Calculated properties

a-In-Ga-O (cation ratio In:Ga = 2:1), O atom (bonded to 2 In and 1 Ga; 3.96 Å from the defect) at an O vacancy (charge 0; the missing O was bonded to 2 In and 1 Ga; nearest metals In at 1.7 Å, In at 1.9 Å, Ga at 2.0 Å, In at 3.6 Å and In at 3.8 Å) / LAK on r2SCAN geometries (remark: such values missed their lab check; a learned potential made the glass) / NQCC C_Q for ¹⁷O: 4.62 MHz
O vacancy near the interface of HfO2/SiO2 on Si(001) (model 2), 2.6 Å into the amorphous SiO2 from interface 1, the upper (001) face of Si against SiO2, total charge 0, reaction: Si-Si + H2O → Si-OH + H-Si / RPBE (remark: one path at one site in one model; may include a change elsewhere in the stack; not checked against measurements) / E_a (forward): 0.96 eV / E_a,rev: 3.30 eV / total-energy change from initial to final state: -2.34 eV
substrate-free film with 6 layers of cations cut parallel to (001) from a theta-phase Al2O3 crystal (C2/m), indices referred to a 11.8 × 2.9 × 5.6 Å cell, in-plane lattice parameters optimized, as-cut areas used, clean surfaces / one-shot HSE06 on r2SCAN+rVV10 orbitals and geometries (remark: this method missed its lab check; the k-mesh can miss a band edge) / ionisation energy from the bulk band edge (mean of both faces): 11.04 eV
clean (101) face of TiO2 in the anatase structure, Si atom (in ClH2Si; bonded to 2 H and Cl, and to O of the surface) of reacted SiH2Cl2 (split into ClH2Si (on O and Ti) and Cl (on Ti)), θ = 0.86 nm⁻² / r2SCAN+rVV10 (remark: other products may be lower) / smallest bond length d(Si–H): 1.46 Å / longest Si–H bond: 1.47 Å / Si-Cl bond distance: 2.14 Å / interatomic distance of the Si-O bond (adsorbate to substrate): 1.64 Å / height h above the top non-H atom of the adsorbate-free slab: 1.7 Å
O vacancy near the interface between amorphous HfO2 and monolayer WS2, HfO2 on top, at a depth of 3.0 Å in amorphous HfO2 from interface 2, 4-fold coordinated by Hf / HISS (remark: one site in one model; a nearby site is lower; a lower state of another sort isn't counted; a lower structure may be missing; the same calculation in HSE06 missed its lab check) / Hubbard U of the defect level, U_eff, with q = +1 as the middle charge state: 0.19 eV
cubic lanthana (Ia-3, no. 206), Mg_{La}, substitutional site 8a, coordination number 6 with O ligands, mean bond length at the site 2.45 Å / DFT-r2SCAN / Bader charge of the Mg atom in charge state +2: 1.76 e / Bader charge of the Mg atom in charge state +1: 1.76 e / Bader charge of the Mg atom in charge state -1: 1.76 e
a-Ga-Zn-O (cation ratio Ga:Zn = 1:1), Zn atom (neighbours O at 1.90, 1.95 and 2.05 Å; nearest metal Zn at 2.85 Å; 2.08 Å from the defect) with the most spin in its sphere at an O vacancy holding one H (charge 0; as H on metal; the missing O was bonded to 1 Ga and 2 Zn; nearest metals Ga at 1.7 Å, Zn at 2.0 Å, Zn at 2.1 Å, Ga at 2.9 Å and Zn at 3.3 Å) / LAK on r2SCAN geometries (remark: not checked against measurements; a learned potential made the glass; it may ionize in a larger cell; the isotropic part lacks core polarization; this form is never the stable one in HSE06) / zinc-67 isotropic hyperfine constant: 543 MHz / smallest-magnitude principal value of the ⁶⁷Zn hyperfine tensor: 530 MHz / principal ⁶⁷Zn HFCC (middle in magnitude): 532 MHz / ⁶⁷Zn HFC tensor principal value of greatest magnitude: 568 MHz
a-In-Ga-O (cation ratio In:Ga = 3:1), O atom (bonded to 3 In; to 4 In without the defect; 2.94 Å from the defect) at an O vacancy holding one H (charge +1; as H on metal; the missing O was bonded to 4 In; nearest metals In at 2.2 Å, In at 2.3 Å, In at 2.3 Å, In at 2.4 Å and In at 3.6 Å) / LAK on r2SCAN geometries (remark: such values missed their lab check; a learned potential made the glass) / NQCC C_Q for ¹⁷O: 4.31 MHz
clean (110) facet of GaP, etch step *Ga + *PH2 + HF(g) → *Ga-F + PH3(g) (HF turning PH2 into PH3; once the site has reacted with 2 HF), 1.25 nm² supercell / r2SCAN+rVV10 / newly formed Ga–F bond distance in the product state: 2.20 Å
interstitial O near the interface of amorphous HfO2 on amorphous InGa3Zn2O8, 2.5 Å into the amorphous HfO2 from interface 1, bonded to 2 Hf + 1 O at charge +2, bonded to 3 Hf + 1 Zn at charge -2 / DFT-HSE06 (remark: one site in one model; a metastable level; the defect moves or rebonds away from this site; its depth differs with its charge; this method missed its lab check; includes rebonding) / mass-weighted displacement ΔQ between charge states +2 and +1: 20.7 amu^½ Å
amorphous In-Ga-Zn-O (In:Ga:Zn = 1:3:2), Ga atom (bonded to 5 O; 3.57 Å from the defect) at an O vacancy (charge +2; the missing O was bonded to 3 Ga and 1 Zn; nearest metals Ga at 2.1 Å, Ga at 2.3 Å, Ga at 2.3 Å, Zn at 2.4 Å and Ga at 3.0 Å) / DFT-r2SCAN (remark: such values missed their lab check; a learned potential made the glass) / ⁷¹Ga quadrupolar coupling constant C_Q: -5.3 MHz / quadrupole asymmetry parameter η: 0.76
a-MgAl2O4, reaction Al-O + HF → Al-F + H-O of one molecule with one Al-O bond, at a representative 1.74 Å Al–O bond, with the attacked Al coordinated by 4 O, and the leaving O by 2 Al and 1 Mg at 94° and 122° to that bond / r2SCAN on r2SCAN+rVV10 geometries (remark: the same calculation in r2SCAN+rVV10 missed its lab check on reaction energies; a learned potential made the glass; other bonds change too; the search is unsure in glasses with a metal; the molecule falls apart with no barrier; the attacked bond doesn't fully break; includes a lasting rearrangement of the glass) / Δ_rE relative to the infinitely separated molecule and glass, negative if exoergic: -0.19 eV
Q³ α-cristobalite SiO2(101) surface (4.9 SiOH nm⁻²), band of the O-H stretch of weakly hydrogen-bonded OH bonded to Si (the higher in wavenumber of 2 such; 2 modes per cell) at the reacting site before the step O-H* + SiH3(NiPr2) → O-SiH3* + HNiPr2, 1.6 nm² supercell / DFT-PBEsol / average interatomic distance in the bonds that stretch: 0.979 Å
CdS (F-43m), (111) surface, 20.4 Å slab, relaxed in the 1×1 cell, cut between atomic planes 2.54 Å apart, with Cd outermost on one side and S on the other, on the side cut with Cd outermost, for the S atom 0.59 Å below the outermost atom / DFT-r2SCAN (remark: may depend on the slab's thickness) / out-of-plane displacement Δz from the bulk site (positive outward): 0.11 Å / lateral displacement relative to the bulk-terminated position: 0.01 Å / QTAIM atomic charge: -0.90 e / d_min(S-Cd): 2.47 Å
hydroxylated monoclinic HfO2 (-111) facet with 2.3 terminal OH and 2.3 μ-OH groups per nm², Ti atom (bonded to 4 I, and to O of the surface) of intact adsorbed TiI4, θ = 0.76 nm⁻² / r2SCAN on r2SCAN+rVV10 geometries (remark: a bond of the surface opens; less sure, as electrons probably drifted into a level that the hole pulls down) / Bader charge of Ti with the core hole (hole charge included): 1.52 e / screening electrons gained by the adsorbate with the core hole (Bader count, which overstates charge transfer): 0.42
silicon carbide (P6_3mc, no. 186), tantalum on the silicon sublattice at the Si core of a basal 90° Shockley partial, 4H polytype, Burgers vector 1/3⟨1-100⟩, line along ⟨11-20⟩, glide plane (0001), core structure: glide set, with the single-period reconstruction, one defect per 12.3 Å of line / DFT-r2SCAN (remark: this method missed its lab check in Si) / binding energy to the dislocation in charge state +1 (positive = attractive): 0.83 eV / binding energy to the dislocation in charge state 0 (positive = attractive): 1.41 eV